Computed values

rev-vdW-DF2 predicts that the surface reaction WO2Br_ads → WOBr_ads + O_ads on single-crystal W(110) has a breaking W-O bond distance at the TS of 3.10 angstrom, a rigid-slab imaginary frequency at the first-order saddle point, given as a positive number of 163 cm⁻¹, a Bader charge on the adsorbate in the transition state (net) of -1.66 e and a zero-point energy contribution to the forward activation barrier of -0.01 eV.
rev-vdW-DF2 predicts that the reaction WO(OH)Cl2* + H* → WOCl2* + H2O* on Si-terminated tetragonal WSi2(112) (remark: the saddle is only one stage's, and another may be higher; DFT didn't follow the whole path) has a breaking W-O bond distance at the TS of 3.52 angstrom, a TS O···H distance (bond formation) of 0.98 angstrom, a rigid-slab imaginary frequency at the first-order saddle point, given as a positive number of 69 cm⁻¹, a Bader charge on the adsorbate in the transition state (net) of -0.84 e and a zero-point energy contribution to the forward activation barrier of 0.03 eV.